hydroxylated α-Al2O3(0001), with 15.3 bridging OH per nm², band of the C-C stretch of CH bonded to two C and Ru (mixed with the bend of CH bonded to two C and Ru; scissor of CH2 bonded to two C; one mode per cell) at the reacting site after the step Ru(chd)(CO)3 → Ru(chd)(CO)2* + CO (chd = 1,3-cyclohexadiene), 1.4 nm² cell
functional: rev-vdW-DF2
remark: such values missed their lab check in r2SCAN+rVV10; the product may have lower forms
wave number (harmonic): 1433 cm^-1

β-Si3N4(0001) surface terminated with 6.0 NH2 and 6.0 NH per nm², band of the antisymmetric Si-C stretch of CH3 bonded to Si (mixed with the rock of CH3 bonded to Si; skeletal bend at Si bonded to two C and two N; the higher in wavenumber of 2 such; one mode per cell) at the reacting site after the step N-H* + SiMe3(NMe2) → N-SiMe2(NMe2)* + CH4, 1.5 nm² cell
functional: GGA-PBEsol
remark: the product may have lower forms
average length of the stretching bonds: 1.875 Å

aqueous conversion of [Fe(C2H4NO2)(OH)(H2O)3] (octahedral, quintet, ligand bound by 1 amine N and 1 carboxyl O) to [Fe(C2H4NO2)(OH)(H2O)2] (trigonal bipyramidal, quintet, ligand bound by 1 amine N and 1 carboxyl O), balanced by liquid water; ligand, in any protonation state: glycinate
functional: LC-ωPBE-D3(BJ)/SMD//B3LYP-D4 with no outer waters
remark: not checked against measurements
ΔG° at 25 °C: -8.4 kJ mol⁻¹

a-InGaO (In:Ga = 2:1), Ga atom (neighbours O at 1.86, 1.88, 2.00 and 2.01 Å; H at 1.90 Å; nearest metal In at 3.17 Å; 1.9 Å from the defect) at an O vacancy holding one H (charge +1; as H on metal; the missing O was bonded to 2 In and 1 Ga; nearest metals Ga at 2.0 Å, In at 2.1 Å, In at 2.2 Å, In at 3.4 Å and In at 3.6 Å)
functional: r2SCAN meta-GGA
remark: such values missed their lab check; a learned potential made the glass; includes a lasting rearrangement of the glass; the sign means little, as η is near 1
⁷¹Ga quadrupolar coupling constant C_Q: 11.0 MHz
quadrupolar asymmetry: 0.96

the aqueous cleavage of the Sc-O bond of ScCl2(H2O)-OSc(OH)2(H2O) (a cluster model of Sc2O3) by H2O2 (keeping its O-O bond), 3 further explicit waters, etchant at 1 mol/L, a path on which the metal first binds the new group
functional: LC-ωPBE-D3(BJ)/SMD//B3LYP-D4
remark: this method missed its lab check; in ωB97M-V/SMD it lies below a neighboring minimum, so is no barrier from that side; includes the metal's uptake of water; the metal may hold too few waters; forms with a further bridge, which can be much lower, were left out
relative Gibbs energy of TS1 (Sc-O formation, 25 °C, separated reactants taken as zero): -71.4 kJ mol⁻¹
free energy of the hydrogen-transfer transition state TS2 with respect to the isolated reactants at 25 °C: -97.7 kJ mol⁻¹

acid dissociation [Cr(C6H4O2)(H2O)4]⁺ ⇌ [Cr(C6H4O2)(OH)(H2O)3] + H⁺ in water, ligand, in any protonation state: catecholate
functional: r2SCAN-D4/SMD//B3LYP-D4 with no outer waters and a literature proton hydration energy
remark: the same calculation in ωB97M-V/SMD missed its lab check; the method's mean absolute error on like measurements is 4.0 log units
ionisation constant pKa at 25 °C: 4.4

NiSi2 (Fm-3m), Os on Ni's site, rich limits set by the pure elements or spontaneous vacancies, ignoring other compounds
functional: optB86b-vdW on r2SCAN geometries
remark: not checked against measurements
Os impurity formation energy in the Ni-rich limit, referenced to bulk Os: -0.02 eV
Os impurity formation energy in the Si-rich limit, referenced to bulk Os: -1.00 eV

zinc-blende boron phosphide (No. 216), point defect Bi_B, in the growth that favours it most, with chemical potentials relative to the elements of 0 eV for Bi and -0.96 eV for B
functional: r2SCAN with HSE06 band edges
remark: not converged with the cell's size; an unsure finite-size correction; not checked against measurements
defect formation energy of the +2 charge state for EF at the valence band edge: 5.09 eV

metathesis reaction Co(CH2CHCH2)(CO)3 + AlH(CH3)2 → CoH(CO)3 + Al(CH2CHCH2)(CH3)2 in the gas phase
functional: ωB97M-V//ωB97X-D3(BJ)
remark: not checked against measurements
enthalpy change of the reaction at 298 K: 48.0 kJ mol⁻¹
ΔG of reaction at 100 °C and 1 bar: 39.9 kJ mol⁻¹
ΔG of reaction at 200 °C and 1 bar: 37.1 kJ mol⁻¹
ΔG of reaction at 300 °C and 1 bar: 34.2 kJ mol⁻¹
ΔG of reaction at 400 °C and 1 bar: 31.1 kJ mol⁻¹

RuTi (No. 221), Os impurity, rich limits set by the pure elements or spontaneous vacancies, ignoring other compounds
functional: optB86b-vdW on r2SCAN geometries
remark: the same calculation in r2SCAN missed its lab check
Ru-rich equilibrium activation enthalpy of diffusion via V_Ru, with its most stable site as the zero of energy: 7.54 eV
equilibrium activation energy Q for diffusion via Ru vacancies in the Ti-rich limit, measured from its lowest-energy site: 6.02 eV

baddeleyite (zirconia), Si_Zr-Si_Zr pair, charge +1, spin 1/2, about C1 symmetry, nucleus: Si with 4 O at 1.64 to 1.66 Å, part of the defect, 2.89 Å from the atom with the most spin
functional: HSE06 hybrid DFT
remark: the isotropic part lacks core polarization
²⁹Si isotropic hyperfine coupling constant: 17.1 MHz
silicon-29 dipolar hyperfine coupling constant (A∥ − A_iso)/2: -0.59 MHz

zero-bias MIM junction of FE Hf0.5Zr0.5O2(001) (Pca2_1) with Mo(110) on both sides, 8 cation planes thick, ordered alloy, bcc Mo strained to fit the film, abrupt single-domain model, polarization counted from cubic fluorite, with V in place of all the outermost cations and 1/2 O added for each outermost cation at its top interface, polarized away from the top interface
functional: LDA on r2SCAN+rVV10 geometries
remark: the same calculation in HSE06 missed its lab check; sensitive to spin
Φn (P pointing away from the interface): 1.89 eV
n-type SBH (polarization into the interface): 1.16 eV
hole barrier Φh at the interface with negative bound polarization charge: 2.11 eV
hole Schottky barrier height with polarization pointing toward the interface: 2.84 eV

amorphous mixed oxide of indium, gallium and zinc in the atomic proportions 1:4:1, In atom (bonded to 6 O at 2.14 to 2.44 Å), defect-free, quenched sample 3
functional: LAK on r2SCAN geometries
remark: such values missed their lab check, which had only other elements; a learned potential made the glass
¹¹⁵In nuclear quadrupole coupling constant (C_Q): 157 MHz

freestanding 1LG, one impact of a neutral 25 eV Cl atom, incident along the normal, on a line that passes 1.10 Å from C at the top and 1.11 Å from C at the top, slab at 0 K, at the moment of the greatest force on the projectile
functional: r2SCAN+rVV10 on r2SCAN geometries
remark: not checked against measurements; one trajectory, not a mean
E_pot − E_pot(slab at rest, projectile at ∞): 13.61 eV

Er:HfO2 in the antipolar Pbca phase, 6.25 cation% Er, with compensating V_O on 1.56% of O sites, clamped to the polar phase's (001) plane at 0% biaxial strain, in its own lowest orientation, one quasi-random Hf30Er2O63 cell
functional: r2SCAN+rVV10
remark: not checked against measurements
relative energy with respect to the ferroelectric Pca2_1 film: -15.5 meV per formula unit

AlN(0001), with three F for every four top Al atoms, surface Al atom (bonded to F and 3 N; 1.8 Å below the adsorbate-free surface's top heavy atom; Al-F 1.66 Å, Al-N 1.87 to 1.90 Å; one of 2 alike) beside intact adsorbed AlCl3, coverage 1.00 per nm²
functional: r2SCAN ΔSCF on r2SCAN+rVV10 geometries
remark: its lab check passed, but had no case like this; the slab has an unscreened polarization field; partly dissociated, with a bond stretched by over 18%; at best metastable, as a reacted form is lower; a bond of the surface opens
final-state (screening) contribution to the Al 2p3/2 binding energy shift from the substrate line: 0.40 eV